Crystal, Space group, Functional, Formation energy [eV per atom]
Co4PdPt5Ni2, P1, r²SCAN, -0.07